Compound  System  Functional  Remark  Result
Ti–Zn pair (neutral atoms, isolated)  lowest electronic state found, relative to the separated-atom limit  scalar-relativistic CCSD(T)  not checked against measurements  interaction energy (1.8 Å apart) 4.296 eV; interaction energy (2 Å apart) 2.143 eV; interaction energy (2.2 Å apart) 1.097 eV; interaction energy (2.4 Å apart) 0.645 eV
Mn–Ta pair (neutral atoms, isolated)  lowest electronic state found, relative to the separated-atom limit  scalar-relativistic CCSD(T)  not checked against measurements  interaction energy (0.4 Å apart) 4516.1 eV; interaction energy (0.45 Å apart) 3132.8 eV; interaction energy (0.5 Å apart) 2233.6 eV; interaction energy (0.6 Å apart) 1201.9 eV; interaction energy (0.7 Å apart) 660.6 eV; interaction energy (0.8 Å apart) 364.6 eV
an isolated pair of neutral Sr and Sn atoms  lowest electronic state found, relative to the separate atoms  scalar-relativistic r²SCAN  not checked against measurements  interaction energy (2.2 Å apart) 2.337 eV; interaction energy (2.4 Å apart) 0.528 eV; interaction energy (2.6 Å apart) -0.709 eV; interaction energy (2.8 Å apart) -1.365 eV
Tc–Hg pair (neutral atoms, isolated)  lowest electronic state found, relative to the separated-atom limit  scalar-relativistic PBE0  not checked against measurements  interaction energy (0.9 Å apart) 440.8 eV; interaction energy (1 Å apart) 273.2 eV; interaction energy (1.1 Å apart) 173.8 eV; interaction energy (1.2 Å apart) 113.1 eV; interaction energy (1.3 Å apart) 75.03 eV; interaction energy (1.4 Å apart) 50.52 eV
H–Cu pair (neutral atoms, isolated)  lowest electronic state found, relative to the separated-atom limit  scalar-relativistic Hartree-Fock  not checked against measurements  interaction energy (1.2 Å apart) -0.205 eV
Mn–Pd pair (neutral atoms, isolated)  lowest electronic state found, relative to the separated-atom limit  scalar-relativistic r²SCAN  not checked against measurements  interaction energy (0.6 Å apart) 1010.0 eV; interaction energy (0.7 Å apart) 551.2 eV; interaction energy (0.8 Å apart) 315.6 eV; interaction energy (0.9 Å apart) 188.4 eV; interaction energy (1 Å apart) 115.5 eV; interaction energy (1.1 Å apart) 71.27 eV
an isolated pair of neutral Cd and Re atoms  lowest electronic state found, relative to the separate atoms  scalar-relativistic ωB97M-V  not checked against measurements  interaction energy (0.4 Å apart) 8015.4 eV; interaction energy (0.45 Å apart) 5535.5 eV; interaction energy (0.5 Å apart) 3931.6 eV; interaction energy (0.6 Å apart) 2139.3 eV; interaction energy (0.7 Å apart) 1226.7 eV; interaction energy (0.8 Å apart) 718.1 eV
Ne–La pair (neutral atoms, isolated)  lowest electronic state found, relative to the separated-atom limit  scalar-relativistic CCSD(T)  not checked against measurements  interaction energy (0.5 Å apart) 1056.4 eV; interaction energy (0.6 Å apart) 620.3 eV; interaction energy (0.7 Å apart) 378.9 eV; interaction energy (0.8 Å apart) 229.6 eV; interaction energy (0.9 Å apart) 140.9 eV; interaction energy (1 Å apart) 89.21 eV
Mg–Y pair (neutral atoms, isolated)  lowest electronic state found, relative to the separated-atom limit  scalar-relativistic r²SCAN  not checked against measurements  interaction energy (1.8 Å apart) 6.480 eV; interaction energy (2 Å apart) 3.457 eV; interaction energy (2.2 Å apart) 1.719 eV; interaction energy (2.4 Å apart) 0.684 eV; interaction energy (2.6 Å apart) 0.116 eV; interaction energy (2.8 Å apart) -0.146 eV
Co–Lu pair (neutral atoms, isolated)  lowest electronic state found, relative to the separated-atom limit  scalar-relativistic LDA  not checked against measurements  interaction energy (0.7 Å apart) 661.9 eV; interaction energy (0.8 Å apart) 362.0 eV; interaction energy (0.9 Å apart) 203.3 eV; interaction energy (1 Å apart) 116.5 eV; interaction energy (1.1 Å apart) 66.58 eV; interaction energy (1.2 Å apart) 36.84 eV
an isolated pair of neutral C and Lu atoms  lowest electronic state found, relative to the separate atoms  scalar-relativistic MP2  not checked against measurements; less sure, as one determinant describes the pair poorly  interaction energy (1.3 Å apart) 6.056 eV
Mg–Mo pair (neutral atoms, isolated)  lowest electronic state found, relative to the separated-atom limit  scalar-relativistic MP2  not checked against measurements  interaction energy (1.3 Å apart) 29.13 eV; interaction energy (1.4 Å apart) 19.91 eV; interaction energy (1.5 Å apart) 14.05 eV; interaction energy (1.6 Å apart) 10.29 eV; interaction energy (2 Å apart) 2.676 eV; interaction energy (2.2 Å apart) 1.038 eV
Br–Bi pair (neutral atoms, isolated)  lowest electronic state found, relative to the separated-atom limit  scalar-relativistic ωB97M-V  not checked against measurements  interaction energy (0.8 Å apart) 672.6 eV; interaction energy (0.9 Å apart) 416.7 eV; interaction energy (1 Å apart) 263.7 eV
Si–Cs pair (neutral atoms, isolated)  lowest electronic state found, relative to the separated-atom limit  scalar-relativistic Hartree-Fock  not checked against measurements  interaction energy (2 Å apart) 5.436 eV; interaction energy (2.2 Å apart) 3.032 eV; interaction energy (2.4 Å apart) 1.554 eV; interaction energy (2.6 Å apart) 0.246 eV; interaction energy (2.8 Å apart) -0.548 eV
Tc–Hf pair (neutral atoms, isolated)  lowest electronic state found, relative to the separated-atom limit  scalar-relativistic MP2  not checked against measurements; lacks spin-orbit coupling, which matters here; less sure, as one determinant describes the pair poorly  interaction energy (2 Å apart) -3.790 eV
Si–Sc pair (neutral atoms, isolated)  lowest electronic state found, relative to the separated-atom limit  scalar-relativistic LDA  not checked against measurements  interaction energy (1 Å apart) 72.19 eV; interaction energy (1.1 Å apart) 44.84 eV; interaction energy (1.2 Å apart) 27.50 eV; interaction energy (1.3 Å apart) 16.76 eV; interaction energy (1.4 Å apart) 10.01 eV; interaction energy (1.5 Å apart) 5.675 eV
F–V pair (neutral atoms, isolated)  lowest electronic state found, relative to the separated-atom limit  scalar-relativistic MP2  not checked against measurements  interaction energy (0.125 Å apart) 10249.5 eV; interaction energy (0.15 Å apart) 7468.3 eV; interaction energy (0.25 Å apart) 2659.7 eV; interaction energy (0.3 Å apart) 1765.8 eV; interaction energy (0.35 Å apart) 1239.3 eV; interaction energy (0.4 Å apart) 897.1 eV
Si–Os pair (neutral atoms, isolated)  lowest electronic state found, relative to the separated-atom limit  scalar-relativistic LDA  not checked against measurements; lacks spin-orbit coupling, which matters here  interaction energy (1.5 Å apart) 6.075 eV; interaction energy (1.6 Å apart) 1.153 eV; interaction energy (1.8 Å apart) -4.186 eV; interaction energy (2 Å apart) -5.930 eV
an isolated pair of neutral Ar and Sc atoms  lowest electronic state found, relative to the separate atoms  scalar-relativistic MP2  not checked against measurements  interaction energy (0.5 Å apart) 850.0 eV; interaction energy (0.6 Å apart) 516.6 eV; interaction energy (0.7 Å apart) 329.6 eV; interaction energy (0.8 Å apart) 206.7 eV; interaction energy (0.9 Å apart) 130.6 eV; interaction energy (1 Å apart) 87.13 eV
an isolated pair of neutral B and Pt atoms  lowest electronic state found, relative to the separate atoms  scalar-relativistic r²SCAN  not checked against measurements; lacks spin-orbit coupling, which matters here  interaction energy (0.8 Å apart) 116.2 eV; interaction energy (0.9 Å apart) 65.84 eV; interaction energy (1 Å apart) 36.38 eV; interaction energy (1.1 Å apart) 18.84 eV; interaction energy (1.2 Å apart) 8.215 eV; interaction energy (1.3 Å apart) 1.745 eV
Ar–As pair (neutral atoms, isolated)  lowest electronic state found, relative to the separated-atom limit  scalar-relativistic r²SCAN  not checked against measurements  interaction energy (1.8 Å apart) 5.189 eV; interaction energy (2 Å apart) 3.043 eV; interaction energy (2.2 Å apart) 2.153 eV; interaction energy (2.4 Å apart) 1.362 eV; interaction energy (2.6 Å apart) 0.748 eV; interaction energy (2.8 Å apart) 0.402 eV
pair of neutral S atoms in vacuum  lowest electronic state found, relative to the separated-atom limit  scalar-relativistic CCSD(T)  not checked against measurements  interaction energy (0.15 Å apart) 9262.0 eV; interaction energy (0.2 Å apart) 5342.6 eV; interaction energy (0.25 Å apart) 3358.6 eV; interaction energy (0.3 Å apart) 2280.6 eV; interaction energy (0.35 Å apart) 1659.5 eV; interaction energy (0.4 Å apart) 1205.9 eV
Ne–Os pair (neutral atoms, isolated)  lowest electronic state found, relative to the separated-atom limit  scalar-relativistic CCSD(T)  not checked against measurements; lacks spin-orbit coupling, which matters here  interaction energy (2.6 Å apart) 0.261 eV; interaction energy (2.8 Å apart) 0.141 eV; interaction energy (3 Å apart) 0.070 eV
O–Os pair (neutral atoms, isolated)  lowest electronic state found, relative to the separated-atom limit  scalar-relativistic ωB97M-V  not checked against measurements; lacks spin-orbit coupling, which matters here  interaction energy (1.4 Å apart) -2.581 eV; interaction energy (1.5 Å apart) -4.246 eV
Mo–Tc pair (neutral atoms, isolated)  lowest electronic state found, relative to the separated-atom limit  scalar-relativistic PBE0  not checked against measurements  interaction energy (0.7 Å apart) 877.0 eV; interaction energy (0.8 Å apart) 518.9 eV; interaction energy (0.9 Å apart) 302.2 eV; interaction energy (1 Å apart) 176.5 eV; interaction energy (1.1 Å apart) 103.3 eV; interaction energy (1.2 Å apart) 59.80 eV
an isolated pair of neutral Br and Hg atoms  lowest electronic state found, relative to the separate atoms  scalar-relativistic MP2  not checked against measurements  interaction energy (0.5 Å apart) 3323.2 eV; interaction energy (0.6 Å apart) 1772.3 eV; interaction energy (0.7 Å apart) 1026.7 eV; interaction energy (0.8 Å apart) 623.2 eV; interaction energy (0.9 Å apart) 383.6 eV; interaction energy (1 Å apart) 238.3 eV
an isolated pair of neutral S and Cu atoms  lowest electronic state found, relative to the separate atoms  scalar-relativistic MP2  not checked against measurements  interaction energy (1.2 Å apart) 21.42 eV; interaction energy (1.3 Å apart) 12.20 eV; interaction energy (1.4 Å apart) 6.119 eV; interaction energy (1.5 Å apart) 2.187 eV; interaction energy (1.6 Å apart) -0.245 eV; interaction energy (1.8 Å apart) -2.440 eV
an isolated pair of neutral I and Ta atoms  lowest electronic state found, relative to the separate atoms  scalar-relativistic LDA  not checked against measurements; lacks spin-orbit coupling, which matters here  interaction energy (1.8 Å apart) 7.536 eV; interaction energy (2 Å apart) 0.417 eV; interaction energy (2.2 Å apart) -2.582 eV; interaction energy (2.4 Å apart) -3.667 eV
I–Ir pair (neutral atoms, isolated)  lowest electronic state found, relative to the separated-atom limit  scalar-relativistic MP2  not checked against measurements  interaction energy (1.1 Å apart) 210.9 eV
Nb–La pair (neutral atoms, isolated)  lowest electronic state found, relative to the separated-atom limit  scalar-relativistic CCSD(T)  not checked against measurements  interaction energy (0.35 Å apart) 8718.3 eV; interaction energy (0.4 Å apart) 5998.6 eV; interaction energy (0.45 Å apart) 4316.6 eV; interaction energy (0.5 Å apart) 3198.2 eV; interaction energy (0.6 Å apart) 1822.9 eV; interaction energy (0.7 Å apart) 1053.1 eV
an isolated pair of neutral Kr and Pt atoms  lowest electronic state found, relative to the separate atoms  scalar-relativistic PBE0  not checked against measurements; lacks spin-orbit coupling, which matters here  interaction energy (1.8 Å apart) 4.835 eV; interaction energy (2 Å apart) 1.310 eV; interaction energy (2.2 Å apart) 0.190 eV; interaction energy (2.4 Å apart) -0.007 eV; interaction energy (2.6 Å apart) 0.090 eV
an isolated pair of neutral Zn and Sr atoms  lowest electronic state found, relative to the separate atoms  scalar-relativistic CCSD(T)  not checked against measurements  interaction energy (2.2 Å apart) 3.331 eV; interaction energy (2.4 Å apart) 2.098 eV; interaction energy (2.6 Å apart) 1.220 eV; interaction energy (2.8 Å apart) 0.681 eV; interaction energy (3 Å apart) 0.360 eV; interaction energy (3.25 Å apart) 0.142 eV